Crystal, Symmetry, System, Functional, Remark, Static dielectric constant κ
HfSiC2, "P6_3mc, #186", at 5 GPa, PBEsol, doubtful, 19
ordered In0.5Al0.5N, "P3m1, #156", "+1.5% uniaxial strain along [0001], other dimensions held", PBEsol, doubtful, 11